Compound & Symmetry & Case & Functional & Remark & Result \\
\hline
BiSbTe3 & P2/m & Cd on Bi's site, an ordered alloy & r2SCAN+rVV10 & - & Bader charge of the Cd atom (defect charge -1) 0.64 e \\
aqueous Si-O scission with H$_{3}$PO$_{4}$ as the etching species (Si(OSiH$_{3}$)(OH)$_{2}$-OSiH$_{3}$ cluster for SiO$_{2}$) & - & extra explicit waters: 6, etchant: 1 M, mechanism: associative & PBE0-D3(BJ)/SMD//B3LYP-D4 & this method missed its lab check & Gibbs energy of the product complex relative to the separated reactants (25 °C) 30.5 kJ/mol \\